Simulation summary

## Pb2SrTe3 (P-3m1)
PET-OMat-S (machine-learned potential) results
average volume per atom: 36.5 Å3/atom

## fcc Rn
PET-MAD-S 1.6+D3(BJ) (machine-learned potential) results
average volume per atom: 66.5 Å3/atom